Within AM05, HfV2In (space group P4/mmm, tetragonal) (in the HfZr2In lattice) is found to have a density of states within about 0.2 eV of the Fermi energy of 1.533 states/eV per atom, a spin polarisation near the Fermi level of -3.46 % and a largest on-site spin moment of 1.532 Bohr magnetons. LaY2RhPd2Al3 (space group Amm2, orthorhombic) (uniaxial strain ε = +3% along [001]) was studied in GGA-PBEsol, where its density of states within about 0.2 eV of the Fermi energy equals 0.669 states/eV per atom.